First-principles data

Task: estimate the optB88-vdW//rev-vdW-DF2 result for MoH2(EtCp)2 adsorbed on Mo(110) precovered with 9.1 CO per nm² (1.75 nm² cell) (remark: the same calculation in rev-vdW-DF2 missed its lab check on clean surfaces; an adsorbate's ring lies on the surface, and has nearly left its metal; an adsorbed state may be short-lived; it may split as it lands).
Answer: coverage-induced change in adsorption energy from the clean surface (positive if weaker) 1.66 eV

Q: What does optB88-vdW//rev-vdW-DF2 give for SiHI2 adsorbed on the Co/Si-terminated (100) surface of CoSi precovered with 0.6 iPr-dad per nm² (1.56 nm² cell, iPr-dad: 1,4-diisopropyl-1,4-diazabutadiene) (remark: the same calculation in rev-vdW-DF2 missed its lab check on clean surfaces; an adsorbed state may be short-lived; the clean surface's cell may differ in width)?
A: The coverage-induced change in adsorption energy from the clean surface (positive if weaker) is -0.25 eV.

Q: What does optB88-vdW//rev-vdW-DF2 give for N2 on EtCp-precovered Ir(111) (1.9 EtCp/nm²) (1.61 nm² cell) (remark: the same calculation in rev-vdW-DF2 missed its lab check on clean surfaces; the clean surface's cell may differ in width)?
A: The coverage-induced change in adsorption energy from the clean surface (positive if weaker) is 0.09 eV.

Q: What does RPBE//rev-vdW-DF2 give for atomic H adsorbed on Si-terminated tetragonal MoSi2(112) precovered with 3.6 (Cp) per nm² (1.65 nm² cell) (remark: the same calculation in rev-vdW-DF2 missed its lab check on clean surfaces; the search may have missed a lower arrangement of the layer; the clean surface's cell may differ in width)?
A: The coverage-induced change in adsorption energy from the clean surface (positive if weaker) is 0.39 eV.

Q: What does optB88-vdW//rev-vdW-DF2 give for NH2NH on EtCp-precovered Ru(10-15) (1.8 EtCp/nm²) (1.69 nm² cell) (remark: the same calculation in rev-vdW-DF2 missed its lab check on clean surfaces; the clean surface was searched harder than the layer; the clean surface's cell may differ in width)?
A: The coverage-induced change in adsorption energy from the clean surface (positive if weaker) is 0.21 eV.

Q: What does RPBE//rev-vdW-DF2 give for CH3-precovered Rh(111) (7.0 CH3 per nm²) with adsorbed RhCl3 (1.01 nm² cell) (remark: the same calculation in rev-vdW-DF2 missed its lab check on clean surfaces; an adsorbed state may be short-lived; it may split as it lands)?
A: The coverage-induced change in adsorption energy from the clean surface (positive if weaker) is 1.76 eV.

Q: What does r2SCAN+rVV10//rev-vdW-DF2 give for SiH3SiHSiH3 adsorbed on Ni/Si-terminated NiSi(111) precovered with 1.9 dmap per nm² (1.54 nm² cell, dmap: 1-dimethylamino-2-propoxide) (remark: the same calculation in rev-vdW-DF2 missed its lab check on clean surfaces; the layer has a lower arrangement that the search missed; the clean surface's cell may differ in width)?
A: The coverage-induced change in adsorption energy from the clean surface (positive if weaker) is 0.28 eV.

Q: What does r2SCAN+rVV10//rev-vdW-DF2 give for Ti(N(CH3)2)4 adsorbed on Si-terminated C54-TiSi2(111) precovered with 7.7 CH3 per nm² (1.82 nm² cell) (remark: the same calculation in rev-vdW-DF2 missed its lab check on clean surfaces; the surface itself rearranges; the clean surface was searched harder than the layer; it binds differently on the clean surface)?
A: The coverage-induced change in adsorption energy from the clean surface (positive if weaker) is 1.40 eV.

Task: estimate the RPBE//rev-vdW-DF2 result for CoCp(CO)2 adsorbed on Si-terminated CoSi2(111) precovered with 3.4 (Cp) per nm² (1.49 nm² cell) (remark: the same calculation in rev-vdW-DF2 missed its lab check on clean surfaces; the search may have missed a lower arrangement of the layer; it binds differently on the clean surface).
Answer: coverage-induced change in adsorption energy from the clean surface (positive if weaker) 0.38 eV

Q: What does r2SCAN+rVV10//rev-vdW-DF2 give for TaBr5/Si-terminated TaSi2(10-12) with an Br precoverage of 6.5 nm⁻² (1.53 nm² cell) (remark: the same calculation in rev-vdW-DF2 missed its lab check on clean surfaces; an adsorbed state may be short-lived; the clean surface was searched harder than the layer; it binds differently on the clean surface)?
A: The coverage-induced change in adsorption energy from the clean surface (positive if weaker) is 1.67 eV.

Q: What does r2SCAN+rVV10//rev-vdW-DF2 give for atomic H adsorbed on Al-terminated RuAl(100) precovered with 2.5 (EtCp) per nm² (1.61 nm² cell) (remark: the same calculation in rev-vdW-DF2 missed its lab check on clean surfaces; the layer rearranges into a higher form than its reference, and a lower one may exist; the search may have missed a lower arrangement of the layer; the clean surface was searched harder than the layer; the clean surface's cell may differ in width)?
A: The coverage-induced change in adsorption energy from the clean surface (positive if weaker) is 0.45 eV.